Simulation summary

formula & system & theory & remark & kinetic energy of the reflected Xe [eV] & share of its energy that the reflected Xe keeps [%] & exit angle of the reflected Xe (from the normal) [degrees] & scattering angle of the reflected Xe (from its incident direction) [degrees] \\
\hline
clean (111)-oriented platinum surface & one impact of a neutral 6.8 eV Xe atom, 30° off normal, 0 K slab, initial line of flight 1.27 and 1.59 Å from two outermost-layer Pt atoms & r2SCAN molecular dynamics & not checked against measurements; one trajectory, not a mean & 2.39 & 35.2 & 42 & 110 \\